{"formula": "AlEt3 adsorbed on α-cristobalite SiO2(101) with 4.9 F per nm²", "case": "molecular adsorbate, areal density 0.61 nm⁻²", "xc": "r²SCAN+rVV10", "remark": "not checked against measurements; counts from the monomer, though the vapour can be largely dimers", "E_ads (negative for stable adsorption) [eV]": -0.69}
{"formula": "SiCl3CH2CHCH2 adsorbed on Ni/Si-terminated NiSi(010) (axes b < a < c)", "xc": "RPBE//rev-vdW-DF2", "remark": "the same calculation in rev-vdW-DF2 missed its lab check", "adsorption energy (negative values indicate binding) [eV]": -0.70, "E_f (vs. CH4(g), SiH4(g), HCl(g), H2(g)) [eV]": 0.42}
{"formula": "CH3OH adsorbed on Rh(100)", "xc": "rev-vdW-DF2", "remark": "this method missed its lab check", "adsorption energy (negative values indicate binding) [eV]": -0.67, "formation energy E_f with respect to gaseous CH4, H2O and H2 [eV]": 0.50}
{"formula": "adsorbed Si2H6 on Ru(0001) bearing 1.3 preadsorbed 1,1,1,5,5,5-hexafluoroacetylacetonate (hfac) groups per nm²", "case": "1.59 nm² cell, hfac: hexafluoroacetylacetonate", "xc": "r²SCAN+rVV10//rev-vdW-DF2", "remark": "the same calculation in rev-vdW-DF2 missed its lab check on clean surfaces; an adsorbed state may be short-lived; only a state on top of the layer, and a chemisorbed one may have been missed; it may split as it lands", "adsorption energy (negative values indicate binding) [eV]": -0.36}
{"formula": "adsorbed Zn(C2H5)2 on Ir(111) bearing 1.9 preadsorbed 1,1,1,5,5,5-hexafluoroacetylacetonate (hfac) groups per nm²", "case": "1.61 nm² cell, hfac: hexafluoroacetylacetonate", "xc": "optB88-vdW//rev-vdW-DF2", "remark": "the same calculation in rev-vdW-DF2 missed its lab check on clean surfaces", "adsorption energy (negative values indicate binding) [eV]": -1.90}
{"formula": "WO2Cl2 adsorbate on a tetragonal WSi2(112) slab with Si termination and a pre-existing O adlayer of 12.1 atoms nm⁻²", "case": "periodic surface cell of 1.24 square nanometres", "xc": "optB88-vdW//rev-vdW-DF2", "remark": "the same calculation in rev-vdW-DF2 missed its lab check on clean surfaces; the surface itself rearranges; the layer rearranges into a higher form than its reference, and a lower one may exist; an adsorbed state may be short-lived; it may split as it lands; may include a further rebuilding of the surface", "adsorption energy (negative values indicate binding) [eV]": -1.24, "E_ads − E_ads(clean surface), positive if weaker [eV]": 1.74}
{"formula": "Pt(MeCp)Me3 adsorbed on fluorinated bixbyite Y2O3(111), with 3.1 bridging F per nm²", "case": "molecular adsorbate, areal density 0.52 nm⁻²", "xc": "rev-vdW-DF2//r²SCAN+rVV10", "remark": "not checked against measurements", "E_ads (negative for stable adsorption) [eV]": -0.99}
{"formula": "C2H4 on a GaN(0001) slab with NH2 on three out of four top Ga atoms and NH3 on the others", "case": "molecular adsorbate, areal density 0.95 nm⁻²", "xc": "rev-vdW-DF2//r²SCAN+rVV10", "remark": "not checked against measurements; the slab has an unscreened polarization field", "E_ads (negative for stable adsorption) [eV]": -0.20}
{"formula": "MoOCl3 on Zn-precovered Mo(110) (14.3 Zn/nm²)", "case": "periodic surface cell of 1.12 square nanometres", "xc": "r²SCAN+rVV10//rev-vdW-DF2", "remark": "the same calculation in rev-vdW-DF2 missed its lab check on clean surfaces", "adsorption energy (negative values indicate binding) [eV]": -2.33}
{"formula": "BCl3 on the SrO-terminated, hydroxylated tetragonal SrTiO3(001) surface (3.3 nm⁻² OH bridging two Sr atoms, 3.3 nm⁻² lattice OH)", "case": "molecular adsorbate, areal density 0.83 nm⁻²", "xc": "RPBE-D3//r²SCAN+rVV10", "remark": "not checked against measurements; the real surface's reconstruction is left out; the surface is metastable, as it has a lower form; at best metastable, as a reacted form is lower in r2SCAN+rVV10; a bond of the surface opens", "E_ads (negative for stable adsorption) [eV]": -2.78}
{"formula": "Co(CO)3(NO) adsorbed on Co/Si-terminated CoSi(100) precovered with 3.4 CO per nm²", "case": "1.17 nm² cell", "xc": "r²SCAN+rVV10//rev-vdW-DF2", "remark": "the same calculation in rev-vdW-DF2 missed its lab check on clean surfaces; an adsorbed state may be short-lived; it may split as it lands; the slab's lower magnetic state isn't used", "adsorption energy (negative values indicate binding) [eV]": -2.44}
{"formula": "EtOH adsorbed on bare β-Si3N4(10-10)", "case": "molecular adsorbate, areal density 0.76 nm⁻²", "xc": "RPBE-D3//r²SCAN+rVV10", "remark": "not checked against measurements; a bond of the surface opens", "E_ads (negative for stable adsorption) [eV]": -1.78}
{"formula": "ZnEt2 adsorbed on bare monoclinic WO3(001)", "case": "molecular adsorbate, areal density 0.92 nm⁻²", "xc": "HSE06-D3//r²SCAN+rVV10", "remark": "not checked against measurements; the gap nearly closes, so it's sensitive to the cell and method; at best metastable, as a reacted form is lower in r2SCAN+rVV10", "E_ads (negative for stable adsorption) [eV]": -1.06}
{"formula": "NH2 adsorbed on AlN(0001) with 3/4 ML F (three F per four top Al atoms)", "case": "molecular adsorbate, areal density 1.00 nm⁻²", "xc": "RPBE-D3//r²SCAN+rVV10", "remark": "not checked against measurements; the slab has an unscreened polarization field; a bond of the surface opens", "E_ads (negative for stable adsorption) [eV]": -2.12}
{"formula": "Cu(acac)2 adsorbed on Al-terminated θ-CuAl2(001) precovered with 16.4 H per nm²", "case": "1.83 nm² cell, acac: acetylacetonate", "xc": "r²SCAN+rVV10//rev-vdW-DF2", "remark": "the same calculation in rev-vdW-DF2 missed its lab check on clean surfaces; the surface itself rearranges; the layer rearranges into a higher form than its reference, and a lower one may exist; may include a further rebuilding of the surface", "adsorption energy (negative values indicate binding) [eV]": -4.30}
{"formula": "CH4 on 1 ML H-capped 4H-SiC(000-1) (one H atop each top C)", "case": "molecular adsorbate, areal density 1.02 nm⁻²", "xc": "rev-vdW-DF2//r²SCAN+rVV10", "remark": "not checked against measurements", "E_ads (negative for stable adsorption) [eV]": -0.11}